With DFT-r2SCAN, we obtain for the (100) surface of LiEuO2 (Pnma) (5.6 Å film) a specific surface energy of 1.1 J/m^2.